{"compound": "InGaZnO4", "space_group": "P2/m", "system": "defect pair of Al replacing Zn and a native O interstitial, cation-ordered structure, lowest-energy configuration for each charge state", "method": "r2SCAN", "remark": "not checked against measurements", "lowest principal value of the force dipole tensor at defect charge q = +1, Fermi level at the top of the valence band (positive when it dilates the crystal) [eV]": 5.9, "elastic dipole P_mid (intermediate eigenvalue, positive for outward expansion of the crystal), charge +1, E_F = VBM [eV]": 7.7, "largest eigenvalue of the defect force-dipole tensor at charge +1, with the Fermi level at the valence band edge (positive when the defect expands the lattice) [eV]": 15.6}
{"compound": "RuCp2 adsorbed on bare α-quartz SiO2(0001), closed by siloxane bridges", "system": "coverage 0.70 × 10¹⁴ cm⁻², molecular state", "method": "RPBE-D3//r2SCAN+rVV10", "remark": "not checked against measurements", "adsorption energy, defined as E(adsorbate/surface) − E(surface) − E(free adsorbate) [eV]": -0.49}